First-principles data

* VPb$_2$I$_6$ (C2/m): PBEsol+SOC magnetic moment per atom 0.3 μB per atom
* rhombohedral Li2RbAs (#160): GGA-PBEsol V/N 27 Å^3/atom
* MgZnGe$_2$P$_4$ (I$\bar{4}$): r²SCAN density 3.549 g/cm³, average nearest-neighbor distance ⟨d$_{NN}$⟩ 2.360 Å, unit-cell parameter a 5.586 Å, c lattice constant 10.76 Å, average distance from the Zn site to its 4 nearest neighbors 2.394 Å
* Mo$_6$Ge$_2$P (P$\bar{6}$2m): GGA-PBEsol electronic density of states near the Fermi level (within about 0.2 eV) 0.810 states/eV per atom
* lime (CaO): HSE06+BSE exciton binding energy (lowest direct state) 0.482 eV, lowest bright exciton energy 5.150 eV, BSE refractive index at 589 nm 2.024; vs expt.: refractive index 1.83 (cubic, at 589 nm, light microscopy)
* SrNiGaGe$_2$ (I4mm): r²SCAN calculated energy band gap 0.0 eV
* wurtzite CdSe, -1.5% uniaxial strain along [11-20]: PET-MAD-S 1.6 (machine-learned potential) (remark: doubtful) average lattice thermal conductivity at room temperature 7.136 W/m·K, lattice thermal conductivity perpendicular to the c axis at room temperature 6.728 W/m·K, lattice contribution to the c-axis thermal conductivity at room temperature 7.952 W/m·K, mean κ$_{lat}$ of the monoisotopic crystal at room temperature 7.309 W/m·K; vs expt.: unstrained CdSe (hexagonal, point group 6mm, P63mc): thermal conductivity 6.2 W/(m K) (single crystal, in the basal plane, 293 K), thermal conductivity 6.9 W/(m K) (single crystal, along c, 293 K); unstrained CdSe (wurtzite, P63mc): thermal conductivity 6.2 W/(m K) (single crystal)
* TlGaSSe (C2/m), +1.5% uniaxial strain along [100]: SCAN+rVV10 calculated minimum direct band gap 1.015 eV
* ordered Mg$_{0.75}$Hg$_{0.25}$O (P$\bar{4}$3m): DFT-LDA formation energy from the elements -2.3 eV atom⁻¹
* PtPdNi$_2$Si$_2$ (P4mm): PET-OMat-S (machine-learned potential) formation energy from the elements -0.7 eV atom⁻¹
* Cs$_2$SrMnBr$_6$ (Fm$\bar{3}$m): r²SCAN V/N 36 Å^3/atom
* FeGaPb (F$\bar{4}$3m): PET-OMat-S (machine-learned potential) (remark: not the ground state) polycrystalline shear modulus in the Voigt-Reuss-Hill approximation 5.30 GPa, E$_{VRH}$ 15.43 GPa, stiffness matrix element C11 66.04 GPa, stiffness matrix element C12 55.06 GPa, stiffness matrix element C44 5.18 GPa, Poisson's ratio from the Hill-averaged bulk and shear moduli 0.456
* Be$_2$PN$_3$ (Cmc2$_1$): r²SCAN hole effective mass m$_h$* harmonically averaged over directions 0.963 mₑ
* Na$_3$Sr$_3$AsSb$_2$ (P$\bar{6}$2m): PBEsol+D3(BJ) V/N 28 Å^3/atom
* TaV$_3$Zn$_2$C$_2$ (P3m1): WC (remark: doubtful: it includes the strain energy of another functional's geometry) formation energy from the elements -0.4 eV atom⁻¹
* SrScPO (Pmc2$_1$): r²SCAN formation energy from the elements -2.3 eV atom⁻¹